Calculated properties

When Pd6Pt2Zr (C2/m) is calculated with r2SCAN, the density of electronic states at εF is 0.92 per eV per atom.